First-principles data

RPBE run on Fe2PtNi [P2/m, No. 10], +0.75% biaxial strain in the (001) plane finished: magnetic moment = 1.66 μB/atom